Computed values

r²SCAN+rVV10 run on PtI4 in Fdd2 finished: ΔE_f = -0.05 eV atom⁻¹ [measured: PtI4 (phase not stated): formation enthalpy = -72.8 kJ/mol (298 K)]
DFT-r2SCAN run on cubic strontium zirconate in Pm-3m finished: magnetization M = 0.00 Bohr magnetons per atom
DFT-PBE run on Sc2Ni in I4/mcm finished: volume = 19.2 Å3/atom
the RPA on formation and cohesion (on PBEsol's orbitals) run on BaBi3 in Pm-3m finished: cohesive energy E_coh from ACFDT-RPA = 2.88 eV atom⁻¹, formation energy in the random phase approximation = -0.55 eV atom⁻¹